We ran r2SCAN meta-GGA on ZrSi2O6(001) surface [C2/c] (film 7.6 angstroms in thickness) and found that its E_vac − E_VBM is 6.84 eV. When Li substituting for Mg (site 1 of 3) in Mg3ZnO4 [Cm] (1 in 12) is calculated with r2SCAN+D3(BJ) (remark: doubtful: it includes the strain energy of another functional's geometry), the substitution energy E_sub is 3.94 eV.